DFT (PBEsol) gives Mg2Ni3B in R-3m an average DOS within approximately ±0.4 eV of the Fermi level of 0.476 states/eV per atom.